We ran LDA on InSiO₃ [P3̄1m] and found that its electron effective mass m* is 0.31 m₀. We ran HSE06 on PtTi₂Se₂Te₄ [P6̄m2] (at the lattice parameters of PtMo₂Se₂Te₄) and found that its electronic density of states near the Fermi level (within about 0.2 eV) is 0.315 states/eV per atom.